Simulation summary

| crystal | system | functional | remark | energy of the proposed path's top relative to the gas-phase reactant [eV] |
|---|---|---|---|---|
| the reaction AlI3* → AlI2* + I* on Al-terminated Al3Ta(110) precovered with 3.6 N(CH3)2 per nm² | 1.4 nm² cell | rev-vdW-DF2 | this method missed its lab check on clean surfaces' barriers; the layer rearranges into a higher form than its reference, and a lower one may exist; no saddle, and the path may rise further | -0.57 |
| splitting of surface-bound O3 into surface-bound O2 and O on the ruthenium (10-15) surface already carrying 1.8 cyclopentadienyl ligands per square nanometer | 1.69 nm² cell | rev-vdW-DF2 | this method missed its lab check on clean surfaces' barriers; the layer rearranges into a higher form than its reference, and a lower one may exist; no saddle, as the path falls straight to the products; a reactant or product has no intact minimum | -3.90 |
| the reaction Zn(C2H5)(acac)* → Zn(C2H5)* + acac* on Co(0001) | acac: acetylacetonate | RPBE//rev-vdW-DF2 | the path may not begin at the reactant's pose; no saddle, as the path falls straight to the products; the top lies below the separated reactants or products | 0.67 |
| the reaction SiH4* → SiH3* + H* on Si-terminated C54-TiSi2(111) precovered with 3.7 N(CH3)2 per nm² | 1.36 nm² cell | r2SCAN+rVV10//rev-vdW-DF2 | the same calculation in rev-vdW-DF2 missed its lab check on clean surfaces' barriers; the barrier may be far too high, as the top wasn't joined to the reactant; any barrier to entering the layer is left out; no saddle, as the path falls straight to the products | 0.17 |